r2SCAN gives GeLaRe$_4$Si in Amm2 a colour CIELAB (L*) of 72, a colour CIELAB (a*) of 0.00, a colour CIELAB (b*) of -5 and a colour CIELAB (C*) of 5.
r2SCAN predicts that Sc4SiC2S in P-6m2 has a colour CIELAB (L*) of 73, a colour CIELAB (a*) of -2, a colour CIELAB (b*) of 8 and a colour CIELAB (C*) of 8.
r2SCAN predicts that Mg$_3$PtY$_3$Zn$_2$ in P$\bar{6}$2m has a colour CIELAB (L*) of 84, a colour CIELAB (a*) of -6, a colour CIELAB (b*) of 16 and a colour CIELAB (C*) of 17.
r2SCAN+rVV10 gives Pb$_3$Se$_4$Sn in P4/mmm a colour CIELAB (L*) of 78, a colour CIELAB (a*) of 0.00, a colour CIELAB (b*) of -7 and a colour CIELAB (C*) of 7.
r2SCAN predicts that AgGaY$_2$ in Fm$\bar{3}$m has a colour CIELAB (L*) of 74, a colour CIELAB (a*) of 4, a colour CIELAB (b*) of -1 and a colour CIELAB (C*) of 4.
r2SCAN predicts that In$_2$Ir$_3$La$_5$ in I2$_1$3 has a colour CIELAB (L*) of 73, a colour CIELAB (a*) of -1, a colour CIELAB (b*) of -4 and a colour CIELAB (C*) of 4.
r2SCAN predicts that Au$_5$In$_4$ in C2/m has a colour CIELAB (L*) of 89, a colour CIELAB (a*) of 0.00, a colour CIELAB (b*) of 3 and a colour CIELAB (C*) of 3.
r2SCAN predicts that CoIrTa in P6$_3$/mmc has a colour CIELAB (L*) of 78, a colour CIELAB (a*) of 2, a colour CIELAB (b*) of 1 and a colour CIELAB (C*) of 3.
r2SCAN gives CdGe$_2$Na$_6$ in C2/m a colour CIELAB (L*) of 75, a colour CIELAB (a*) of 2, a colour CIELAB (b*) of 0.00 and a colour CIELAB (C*) of 2.
r2SCAN gives Ba2AgZn3Ga4 in P-4m2 a colour CIELAB (L*) of 78, a colour CIELAB (a*) of 4, a colour CIELAB (b*) of 1 and a colour CIELAB (C*) of 4.
r2SCAN gives H$_2$PSU$_2$ in P$\bar{3}$m1 a colour CIELAB (L*) of 62, a colour CIELAB (a*) of -4, a colour CIELAB (b*) of -8 and a colour CIELAB (C*) of 9.
r2SCAN predicts that BiPd$_4$Pt$_2$ in C2/m has a colour CIELAB (L*) of 84, a colour CIELAB (a*) of 0.00, a colour CIELAB (b*) of 3 and a colour CIELAB (C*) of 3.